First-principles data

At the r2SCAN+U level, Rb₃MoO₅ (I4/mcm) shows a volumetric mass density of 3.92 g/cm^3 and an E_hull (compound itself excluded from the hull) of 72 meV/atom.
At the r2SCAN level, MoGaAl (P3₂12) shows a volumetric mass density of 7.09 g/cm^3, an E_hull (compound itself excluded from the hull) of 124 meV/atom, an E_coh of 4.17 eV atom⁻¹ and a D(EF) of 0.41 per eV per atom.
At the r2SCAN level, ordered Ge₀.₁₂₅Si₀.₈₇₅C (F-43m) shows a volumetric mass density of 3.60 g/cm^3, an E_hull (compound itself excluded from the hull) of 52 meV/atom and an E_coh of 6.30 eV atom⁻¹.
At the r2SCAN+rVV10 level, CsInB₂N₂ (P-6m2) shows a volumetric mass density of 3.45 g/cm^3, an E_hull (compound itself excluded from the hull) of 63 meV/atom, an E_coh of 5.23 eV atom⁻¹ and a D(EF) of 0.26 per eV per atom.
According to r2SCAN, Pd₃Cu (P2/m) has a volumetric mass density of 11.23 g/cm^3, an E_hull (compound itself excluded from the hull) of 13 meV/atom, an E_coh of 4.09 eV atom⁻¹ and a D(EF) of 1.20 per eV per atom.
According to r2SCAN, MnCo₂NiAl₄ (R-3m) has a volumetric mass density of 5.77 g/cm^3, an E_hull (compound itself excluded from the hull) of 58 meV/atom, an E_coh of 4.43 eV atom⁻¹ and a D(EF) of 0.26 per eV per atom.
At the r2SCAN level, Sc₆Cu₁₇Al₇ (Fm-3m) shows a volumetric mass density of 5.95 g/cm^3, an E_hull (compound itself excluded from the hull) of 13 meV/atom, an E_coh of 4.23 eV atom⁻¹ and a D(EF) of 0.45 per eV per atom.
According to r2SCAN, Hf₅Al₂C₃ (R-3m) has a volumetric mass density of 10.35 g/cm^3, an E_hull (compound itself excluded from the hull) of 10 meV/atom, an E_coh of 7.03 eV atom⁻¹ and a D(EF) of 0.24 per eV per atom.
At the r2SCAN+U level, TaVO₅ (P4/n) shows a volumetric mass density of 5.70 g/cm^3 and an E_hull (compound itself excluded from the hull) of 25 meV/atom.
According to r2SCAN, Fe₃Ga₂ (C2/m) has a volumetric mass density of 7.45 g/cm^3, an E_hull (compound itself excluded from the hull) of 49 meV/atom, an E_coh of 4.01 eV atom⁻¹ and a D(EF) of 0.42 per eV per atom.
At the r2SCAN+rVV10 level, Hf2Bi (I4/mmm) shows a volumetric mass density of 13.66 g/cm^3, an E_hull (compound itself excluded from the hull) of 77 meV/atom, an E_coh of 5.47 eV atom⁻¹ and a D(EF) of 0.74 per eV per atom.
According to r2SCAN, HfN₂ (Pa-3) has a volumetric mass density of 10.26 g/cm^3, an E_hull (compound itself excluded from the hull) of 511 meV/atom and an E_coh of 6.26 eV atom⁻¹.